Simulation summary

| Crystal | Symmetry | Case | Theory | Remark | Result |
|---|---|---|---|---|---|
| adsorbed AsH$_3$ on bare Ru(0001) | - | coverage 0.99 per nm², reacted: split into As (on Ru) and 3 × H (on Ru), 3 As-H bonds opened | rev-vdW-DF2 | the same calculation in r2SCAN+rVV10 missed its lab check; other products may be lower | reactive adsorption energy relative to the gas-phase molecule (negative = exothermic) -4.29 eV |
| OH-terminated α-cristobalite SiO$_2$(101), 4.9 single SiOH/nm² | - | reaction O-H* + SiH4 → O-SiH3* + H2 (first ligand exchange), 1.63 nm² cell | transition-state theory on r2SCAN+rVV10 | this method missed its lab check on barriers | lg(r/s⁻¹) per free surface site, gas → TS, 1 Torr, 100 °C -15.6; lg(r/s⁻¹) per free surface site, gas → TS, 1 Torr, 200 °C -11.8; lg(r/s⁻¹) per free surface site, gas → TS, 1 Torr, 300 °C -9.4; lg(r/s⁻¹) per free surface site, gas → TS, 1 Torr, 400 °C -7.6; log10[k(100 °C)/s⁻¹], starting from the adsorbed state -9.1; log10[k(200 °C)/s⁻¹], starting from the adsorbed state -4.9 |
| loss of one H atom from adsorbed MoO(OH) to the Mo(111) surface, leaving MoO$_2$* and H* | - | - | harmonic transition-state theory on r2SCAN+rVV10//rev-vdW-DF2 | the same calculation in rev-vdW-DF2 missed its lab check on barriers | log10 of the forward rate coefficient in s⁻¹ at 200 °C 5.6; log10 of the forward rate coefficient in s⁻¹ at 300 °C 6.9; log10 of the forward rate coefficient in s⁻¹ at 400 °C 7.8; 300 °C reverse rate constant per site at unit coverages, log10(k/s⁻¹) -0.7 |
| non-crystalline InGaZnO$_4$ | - | Ga atom (bonded to 4 O; to 5 O without the defect; 3.48 Å from the defect) at an O vacancy (charge +2; the missing O was bonded to 1 In, 1 Ga and 1 Zn; nearest metals Ga at 2.1 Å, Zn at 2.1 Å, In at 2.5 Å, Ga at 3.0 Å and Zn at 3.4 Å) | LAK on r2SCAN geometries | such values missed their lab check; a learned potential made the glass | ⁷¹Ga C_Q 28.4 MHz |
| B3 AlAs | - | $\mathrm{Ni_{Al}}$, with the pure elements as reservoirs | rev-vdW-DF2 with HSE06 band edges | not checked against measurements | formation energy for E$_F$ in the middle of the band gap 2.25 eV; ground-state defect charge for E$_F$ − E$_V$ = E$_g$/2 -1 e |
| amorphous 4:2:3 indium-gallium-zinc oxide | - | Zn atom (bonded to 4 O; to 5 O without the defect; 3.46 Å from the defect) at an O vacancy holding two H (charge +2; as one H on metal and a hydroxyl; the missing O was bonded to 1 In, 1 Ga and 2 Zn; nearest metals Ga at 1.8 Å, Zn at 2.1 Å, In at 2.5 Å, Zn at 2.9 Å and Zn at 3.5 Å) | r2SCAN | not checked against measurements; a learned potential made the glass; without the cell's charged background, about 0.2 eV higher per unit of positive charge; with the core hole its sign may differ | initial-state Zn 1s core-level binding energy shift relative to the Zn average in the defect-free film 0.14 eV; initial-state Zn 1s core-level binding energy shift relative to the same atom in the defect-free structure 0.20 eV |
| monoclinic ZrO2 | P21/c | interstitial Al, in the lowest form on its migration path | HSE06 | not checked against measurements | V$_{rel}$ (q = +3, E$_F$ = VBM) 8.1 Å3; V$_{rel}$ (q = +3, E$_F$ = CBM) 6.4 Å3 |
| reaction AlH2* + CuCl* → AlH2Cl* + Cu* on Cu(111) | - | - | harmonic transition-state theory on optB88-vdW//rev-vdW-DF2 | the same calculation in rev-vdW-DF2 missed its lab check on barriers; the saddle is only one stage's, and another may be higher; a lower minimum lies just before the saddle; DFT didn't follow the whole path | log10 of the forward reaction rate per site in s⁻¹ at unit coverages and 200 °C 13.0; log10 of the forward reaction rate per site in s⁻¹ at unit coverages and 300 °C 13.1; log10 of the forward reaction rate per site in s⁻¹ at unit coverages and 400 °C 13.1 |